Computed values

## gallium zinc oxide (amorphous, 2 Ga per 1 Zn), Ga atom (bonded to 4 O; to 5 O without the defect; 1.96 Å from the defect) at an O vacancy (charge 0; the missing O was bonded to 3 Ga; nearest metals Ga at 1.4 Å, Ga at 1.6 Å, Ga at 2.0 Å, Zn at 3.4 Å and Ga at 3.5 Å)
DFT-r2SCAN results
remark: such values missed their lab check; a learned potential made the glass
⁷¹Ga C_Q: 37.3 MHz
electric-field-gradient (EFG) asymmetry η: 0.69

## amorphous 3:2:1 indium-gallium-zinc oxide, Ga atom (bonded to 4 O; 2.33 Å from the defect) at interstitial H (charge -1; as a hydroxyl; nearest metals Ga at 2.3 Å, Ga at 2.6 Å, Zn at 2.6 Å, Ga at 2.7 Å and In at 2.9 Å)
DFT-r2SCAN results
remark: such values missed their lab check; a learned potential made the glass; it may ionize in a larger cell; metals trap two of the electrons, and in HSE06 such forms are almost never as stable as charge +1
⁷¹Ga C_Q: 25.0 MHz
electric-field-gradient (EFG) asymmetry η: 0.72